{"compound": "C", "space_group": "Fd-3m", "system": "S on C's site next to S on C's site, charge -1, Cs symmetry", "method": "PBEsol at r2SCAN's lattice", "mean separation of the defect's sulfur atom from 2 neighbouring carbon atoms [Å]": 1.657}